Calculations on the aqueous cleavage of the Ge-Ge bond of Ge(GeH3)(OH)2-GeH3 (a cluster model of germanium) by HF (1 further explicit water, etchant at 1 mol/L, direct path with no adduct) with ωB97M-V/SMD//B3LYP-D4 (remark: this method missed its lab check; the change with temperature is unreliable; ωB97M-V's barriers for Ge and SiGe are far above those from measured etch rates) yield an effective activation Gibbs energy at 80 °C (maximum rise above the lowest preceding minimum, reactants included) of 185.6 kJ/mol and a log₁₀(k_TST/s⁻¹) per bond (80 °C, [etchant] = 1 M) of -14.6.